Ag₂MgCa (space group P4/mmm) by r²SCAN -> interband ε2 (3 eV) 2.9, interband ε2 (5 eV) 2.7
Sn₅CaSr₂ (space group Cmcm) by r²SCAN -> states at the Fermi level per eV per atom of its element (Sr 4d) 0.36, states at the Fermi level per eV per atom of its element (Ca 3d) 0.29, states at the Fermi level per eV per atom of its element (Sn 5s) 0.028, states at the Fermi level per eV per atom of its element (Sn 5p) 0.34
NiZn2Al (space group Pmmn) by r²SCAN -> states at the Fermi level 0.28 per eV per atom
PtRuLa₃ (space group P2₁/c) by r²SCAN -> states at Fermi level with spin-orbit coupling 0.78 per eV per atom, cohesive energy with spin-orbit coupling 5.22 eV/atom
Ti₄K₄OI₁₂ (space group Cm) by r2SCAN+U+rVV10 -> volume 36 Å³/atom
Al₅Ba₃ (space group P6₃/mmc) by r²SCAN -> colour CIELAB (L*) 77, colour CIELAB (a*) 2, colour CIELAB (b*) -2, colour CIELAB (C*) 2
Pd8Ga2Si (space group C2/m) by r²SCAN -> plasma frequency 4.05 eV, rms Fermi velocity 5.50 ×10⁵ m/s, resistivity times mean free path 17.2 ×10⁻¹⁶ Ω m², lowest plasma frequency 3.60 eV, highest plasma frequency 4.54 eV, resistivity times mean free path along best axis 13.9 ×10⁻¹⁶ Ω m²
Sn₃Y₈Te₄Se (space group R3̄m) by r2SCAN+rVV10 -> colour CIELAB (L*) 67, colour CIELAB (a*) -3, colour CIELAB (b*) 3, colour CIELAB (C*) 4
Pt₄RuNi₅ (space group P4/mmm) by r²SCAN -> magnetisation 0.33 T, spin polarisation at Fermi level -45 %
In₂Mg₁₅Ba₂ (space group R3̄m) by r²SCAN -> unscreened plasma energy of free electrons 2.98 eV, least unscreened plasma energy over polarisations 2.77 eV, lowest plasmon 10.17 eV, plasmonic quality −ε1/ε2 at 633 nm 1.1, sunlight absorbed by an opaque piece 25 %, daylight through a 10 nm film 20 %
Rh2SnS3 (space group P-3m1) by r²SCAN -> resistivity times mean free path along worst axis 77.7 ×10⁻¹⁶ Ω m²
Ba2CuAu3Ga4 (space group P-4m2) by r²SCAN -> states at Fermi level with spin-orbit coupling 0.52 per eV per atom
VGaSc₂O₆ (space group R3) by r2SCAN+U shifted to the HSE06 gap -> refractive index at 589 nm (across c) 2.09, refractive index at 589 nm (along c) 2.03
SnCs₂O₁₂H₆ (space group P3̄) by r2SCAN+rVV10 shifted to the HSE06 gap -> onset of direct absorption at 1 per μm 5.42 eV, calculated onset above band gap 0.52 eV, onset of direct absorption at 10 per μm 5.57 eV, direct absorption at 589 nm 0.00 per μm, efficiency of an ideal solar cell 0.5 μm thick by direct absorption 0.0 %
RhNi₂Hf (space group P4/mmm) by r²SCAN -> net moment 0.2 μB/atom
PbTi₂C (space group P6₃/mmc) by r²SCAN -> mean Bader basin volume (Ti) 10.2 Å³, mean Bader basin volume (Pb) 27.6 Å³, mean Bader basin volume (C) 14.4 Å³